Computed values

When the reaction Al(CH3)3(g) + NH2* → NH(Al(CH3)2)* + CH4(g) (exchange with a surface group; the two bonds swap partners) at a surface Al atom on AlN (10-10) surface, otherwise clean (a neighbouring N bears H, 1.23 nm² cell) is calculated with r2SCAN+rVV10 (remark: not checked against measurements), the adsorption energy of the reactant before it reacts (negative values mean binding) is -2.38 eV, the energy of reaction between isolated reactants and isolated products is -2.56 eV, the E(adsorbed products) − E(separated reactants), before desorption is -2.88 eV and the E_des of the gaseous product is 0.32 eV.
When the ligand transfer O* + CCl4 → O-CCl3* + Cl*, which hands Cl to a top Y atom (originally bonded to 5 O) on Y2O3 (bixbyite), (111) surface, no adsorbates (1.94 nm² cell) is calculated with HSE06-D3(BJ)//r2SCAN+rVV10 (remark: not checked against measurements), the ΔE_ads before reaction (negative if bound) is -1.03 eV.
We ran RPBE//r2SCAN+rVV10 on the reaction Cr(CO)6 → Cr(CO)5* + CO (neutral ligand's displacement) on α-cristobalite SiO2(101) terminated by 4.9 non-geminal single silanol groups per nm² (1.63 nm² cell) (remark: not checked against measurements) and found that its adsorption energy of the reactant before it reacts (negative values mean binding) is 0.29 eV, its energy of reaction between isolated reactants and isolated products is 1.26 eV, its reaction energy for the lowest-energy site found, between separated reactants and separated products is 1.36 eV, its E(adsorbed products) − E(separated reactants), before desorption is 1.35 eV and its E_des of the gaseous product is -0.09 eV.
We ran HSE06-D3(BJ)//r2SCAN+rVV10 on the etch step (*O)(*Si)(*SiCl)SiCl + HCl(g) → (*O)(*Si)SiCl2 + *SiHCl (HCl breaking the Si-Si dimer bond; O inserted in one of its back bonds) on chlorine-passivated Si(100)-2×1 surface with one chlorine atom on each dimer atom (1.18 nm² cell) (remark: not checked against measurements) and found that its ΔE_ads prior to reaction (< 0 when bound) is -0.17 eV and its product energy relative to the separated reactants is -0.57 eV.
When the reaction Ti(OiPr)4 → Ti(OiPr)3* + OiPr* (dissociative adsorption) on (101)-oriented anatase TiO2 with a clean surface (1.16 nm² cell) is calculated with rev-vdW-DF2//r2SCAN+rVV10 (remark: not checked against measurements), the adsorption energy of the reactant before it reacts (negative values mean binding) is -2.08 eV, the reaction energy from separated reactants to product is -2.22 eV and the E(product, best site found) − E(separated reactants) is -2.57 eV.
When the ligand transfer Cl* + CF3COOH → CF3COO* + HCl, which hands CF3COO to a top Mg atom (originally bonded to 5 Cl) on MgCl2(10-14) (1.56 nm² cell) is calculated with RPBE//r2SCAN+rVV10 (remark: not checked against measurements), the ΔE_ads before reaction (negative if bound) is -0.43 eV, the E_rxn, isolated reactants to isolated products is 0.07 eV, the energy of the adsorbed products relative to the separated reactants, before desorption is 0.21 eV, the desorption energy (E_des) of the gas-phase product is -0.14 eV and the overall reaction energy for the lowest-energy surface structure found, separated reactants to separated products is 0.44 eV.
When the ligand transfer F* + Sn(acac)2 → acac* + SnF(acac), which hands acac to a top Hf atom (originally bonded to 6 F) on a-HfOF2 (1.39 nm² cell) is calculated with r2SCAN+rVV10 (remark: not checked against measurements; one site of one small amorphous model), the ΔE_ads before reaction (negative if bound) is -1.33 eV, the E_rxn, isolated reactants to isolated products is -0.85 eV, the energy of the adsorbed products relative to the separated reactants, before desorption is -1.78 eV and the desorption energy (E_des) of the gas-phase product is 0.93 eV.
When the reaction O-H* + Sn(NMe2)4 → O-Sn(NMe2)3* + HNMe2 (first ligand exchange) on hydroxylated β-Ga2O3(010) facet with 5.8 terminal OH and 5.8 bridging OH per square nanometre (1.37 nm² cell) is calculated with RPBE//r2SCAN+rVV10 (remark: not checked against measurements), the ΔE_ads of the pre-reaction complex (negative when bound) is 1.20 eV, the E(separated products) − E(separated reactants) is -0.11 eV, the net energy change from isolated reactants to isolated products at the most favorable site examined is 0.42 eV, the energy of reaction with all products still adsorbed, relative to the isolated reactants is 0.67 eV and the desorption energy E_des of the gaseous product is -0.78 eV.
We ran RPBE//r2SCAN+rVV10 on the reaction Al(CH3)3(g) + H* → Al(CH3)2* + CH4(g) (exchange with a surface group; the molecule's C atom bonds to the surface group's H atom, and the rest of the molecule stays on the surface) at a surface In atom on H-covered InN(0001) (H on three top atoms in four, 1.30 nm² cell) (remark: not checked against measurements; a carrier lies partly on the slab's underside) and found that its adsorption energy of the reactant before it reacts (negative values mean binding) is -0.16 eV.
We ran RPBE//r2SCAN+rVV10 on the reaction N-H* + Si(NCO)4 → N-Si(NCO)3* + HNCO (first ligand exchange) on β-phase Si3N4(0001) at coverages of 6.0 NH2 nm⁻² and 6.0 NH nm⁻² (1.50 nm² cell) (remark: not checked against measurements) and found that its ΔE_ads of the pre-reaction complex (negative when bound) is 1.00 eV, its E(separated products) − E(separated reactants) is 0.34 eV, its energy of reaction with all products still adsorbed, relative to the isolated reactants is 0.50 eV and its desorption energy E_des of the gaseous product is -0.17 eV.
When the reaction Sb(CH3)3(g) → Sb(CH3)2* + CH3* (dissociative adsorption; Sb(CH3)2 goes to the Sb atom and CH3 to the Al atom) at two bonded surface atoms (bare Al and bare Sb) on clean (110)-oriented AlSb surface (1.61 nm² cell) is calculated with r2SCAN+rVV10 (remark: not checked against measurements), the adsorption energy of the reactant before it reacts (negative values mean binding) is -1.21 eV and the reaction energy from separated reactants to product is -1.67 eV.
When the reaction H(g) + Cl* → HCl(g) (abstraction by a radical) at a surface Si atom on otherwise H-covered 4H-SiC(0001) (a neighbouring Si bears H, 0.98 nm² cell) is calculated with rev-vdW-DF2//r2SCAN+rVV10 (remark: not checked against measurements), the adsorption energy of the reactant before it reacts (negative values mean binding) is -0.03 eV, the energy of reaction between isolated reactants and isolated products is 0.10 eV, the E(adsorbed products) − E(separated reactants), before desorption is -0.04 eV and the E_des of the gaseous product is 0.14 eV.
We ran HSE06-D3(BJ)//r2SCAN+rVV10 with a ωB97M-V cluster correction on the etch step (*Ge)2(*GeH)Ge• + COF2(g) → (*Ge)2(*GeH)GeF + COF(g) (the dangling bond taking F from COF2) on hydrogen-passivated Ge(100)-2×1 surface with one hydrogen atom on each dimer atom (1.28 nm² cell) (remark: not checked against measurements) and found that its ΔE_ads prior to reaction (< 0 when bound) is -0.22 eV, its E(separated products) − E(separated reactants) is 0.51 eV, its reaction energy ΔEr (free reactants to adsorbed products, desorption excluded) is 0.23 eV and its desorption energy of the gas-phase product is 0.28 eV.
We ran RPBE//r2SCAN+rVV10 on the reaction NH3(g) + C2H5* → NH2* + C2H6(g) (exchange with a surface group; the molecule's H atom bonds to the surface group's C atom, and the rest of the molecule stays on the surface) at a surface Ga atom on GaN (10-10) surface, otherwise clean (a neighbouring N bears H, 1.32 nm² cell) (remark: not checked against measurements) and found that its adsorption energy of the reactant before it reacts (negative values mean binding) is -1.00 eV, its energy of reaction between isolated reactants and isolated products is -0.62 eV and its E(adsorbed products) − E(separated reactants), before desorption is 0.15 eV.
When the etch step (*C)2CH2 + H(g) → (*C)CH3 + *C• (H• breaking the C-C back bond; once the site has reacted with 1 H2) on diamond(111), with one H on each top C atom (0.88 nm² cell) is calculated with RPBE//r2SCAN+rVV10 (remark: not checked against measurements), the ΔE_ads before reaction (negative if bound) is 0.06 eV.
When the reaction O-H* + SiH2Cl2 → O-SiH2Cl* + HCl (first ligand exchange) on chlorinated α-Al2O3(0001) (5.1 nm⁻² terminal Cl, 5.1 nm⁻² bridging OH) (1.37 nm² cell) is calculated with rev-vdW-DF2//r2SCAN+rVV10 (remark: not checked against measurements), the ΔE_ads of the pre-reaction complex (negative when bound) is -0.23 eV, the E(separated products) − E(separated reactants) is 1.67 eV, the net energy change from isolated reactants to isolated products at the most favorable site examined is 0.76 eV, the energy of reaction with all products still adsorbed, relative to the isolated reactants is 1.44 eV and the desorption energy E_des of the gaseous product is 0.23 eV.